[r2SCAN meta-GGA] tetragonal CsNa₂Mn₃As₃ (P4/nmm): largest site-resolved magnetic moment = 4.13 μ_B, magnetisation μ0M = 0.00 T, min(E_non-FM) − EFM = -345 meV per magnetic atom
[r2SCANh] Pb2HfTiO6 (P4mm): V/N = 13 A^3/atom
[HSE06 hybrid DFT] AgZn2InS4 (I-4): calculated min. direct gap = 2.14 eV
[GGA-PBEsol] orthorhombic K₂PdTe₂ (Immm): formation energy per atom = -0.8 eV/atom